Simulation summary

Calculations on the gas-phase dissociative electron attachment e⁻ + SiF2(NEt2) → SiF2⁻ + NEt2 with B2GP-PLYP-D3(BJ)//ωB97X-D3(BJ) (remark: not checked against measurements) yield a thermodynamic energy threshold E_thr at 0 K of 1.81 eV.
Calculations on Cl⁻ formation from gaseous RuH2Cl by electron-induced ion-pair dissociation, leaving a rearranged RuH2⁺ fragment with CCSD(T)//ωB97X-D3(BJ) (remark: not checked against measurements; a species has a lower, rearranged form) yield a thermodynamic energy threshold E_thr at 0 K of 7.30 eV.
Calculations on the electron-induced heterolytic cleavage SiHFBr2 → SiHBr2⁺ + F⁻ in the gas phase with r2SCAN-D4//ωB97X-D3(BJ) (remark: not checked against measurements) yield a thermodynamic energy threshold E_thr at 0 K of 10.80 eV.
With ωB97M-V//ωB97X-D3(BJ), we obtain for the gas-phase ion-pair formation e⁻ + MoBr(CO)2 → MoBr(CO)⁻ + CO⁺ + e⁻ (remark: not checked against measurements; a ground state's spin is unsure) a thermodynamic energy threshold E_thr at 0 K of 14.00 eV.
With PBE0-D3(BJ)//ωB97X-D3(BJ), we obtain for the gas-phase dissociative ionization e⁻ + PhCHO → Ph + HCO⁺ + 2 e⁻ (parent molecule: benzaldehyde) a thermodynamic energy threshold E_thr at 0 K of 12.58 eV.
With CCSD(T)//ωB97X-D3(BJ), we obtain for the gas-phase dissociative electron attachment e⁻ + BMeI2 → BMeI⁻ + I (remark: not checked against measurements) a thermodynamic energy threshold E_thr at 0 K of 2.32 eV.
With B2GP-PLYP-D3(BJ)//ωB97X-D3(BJ), we obtain for the gas-phase dissociative electron attachment e⁻ + Si(CF3)F → SiF⁻ + CF3 (remark: not checked against measurements) a thermodynamic energy threshold E_thr at 0 K of 2.15 eV.
With PBE0-D3(BJ)//ωB97X-D3(BJ), we obtain for the gas-phase dissociative ionization e⁻ + LaH(NHMe)2 → LaH(NHMe) + NHMe⁺ (rearranged) + 2 e⁻ (remark: not checked against measurements) a thermodynamic energy threshold E_thr at 0 K of 9.72 eV.